| formula | case | method | remark | Ge dissolution energy from rutile-phase GeO₂, with monoclinic ZrO₂ as by-product [eV per Ge] | vacuum-level step change ΔΔE_vac (doped minus undoped, dopant side minus opposite side) [eV] |
|---|---|---|---|---|---|
| unsupported 6-cation-layer (010) slab cleaved from ferroelectric o-ZrO₂ (Pca21) | Ps ∥ c, 2×1 supercell, clean faces, 1 Ge-for-Zr substitution(s) per 54 Å², located in the surface cation layer | LDA on r²SCAN+rVV10 geometries | not checked against measurements | -0.117 | -0.18 |